First-principles data

Formula, Space group, Case, Functional, Mean distance from C to 3 Al neighbours (for the defect's C) [Å], Mean distance from Li to 3 N neighbours (for the defect's Li) [Å]
wurtzite AlN, P63mc, "C on N's site next to Li on Al's site, charge -2, C3v symmetry", PBEsol at r²SCAN's lattice, 1.893, 1.983